single Rh atom on free-standing graphene with a divacancy, 4 rim atoms replaced by N and O in turn by HSE06+rVV10 on r2SCAN+rVV10 geometries (remark: not checked against measurements; leaving the opening costs more) -> penetration barrier through the sheet from the most stable site 1.65 eV
GaS monolayer, free-standing, with one top-side S point vacancy and one Cu atom by rev-vdW-DF2 on r2SCAN+rVV10 geometries (remark: not checked against measurements; leaving the opening costs more) -> penetration barrier through the sheet from the most stable site 1.57 eV
isolated W atom on a suspended pristine 1H-WSe2 monolayer by RPBE on r2SCAN+rVV10 geometries (remark: not checked against measurements; assumes that the spin changes freely; a lower state that displaces an atom of the sheet isn't counted) -> penetration barrier through the sheet from the most stable site 1.42 eV
one Nb atom on suspended single-layer 1H-MoS2 with two adjacent S2 double vacancies, each an empty column by r2SCAN+rVV10 (remark: not checked against measurements; leaving the opening costs more; a lower state that displaces an atom of the sheet isn't counted) -> penetration barrier through the sheet from the most stable site 2.22 eV
lone molybdenum (Mo) atom on free-standing pristine monolayer 1H-MoS2, lattice stretched 4% in both in-plane directions by r2SCAN+rVV10 (remark: not checked against measurements; may not be converged; assumes that the spin changes freely) -> penetration barrier through the sheet from the most stable site 1.77 eV
one Sc atom on free-standing pristine monolayer GaS by r2SCAN+rVV10 (remark: not checked against measurements; the highest hop lies on one face, not in the crossing; a lower state that displaces an atom of the sheet isn't counted) -> penetration barrier through the sheet from the most stable site 1.46 eV
single Ta adatom on a free-standing pristine 1T-TiS2 monolayer by RPBE on r2SCAN+rVV10 geometries (remark: not checked against measurements; a lower state that displaces an atom of the sheet isn't counted) -> penetration barrier through the sheet from the most stable site 1.72 eV
one Ir atom on free-standing pristine monolayer 1T-PtS2 by r2SCAN+rVV10 (remark: not checked against measurements) -> penetration barrier through the sheet from the most stable site 3.23 eV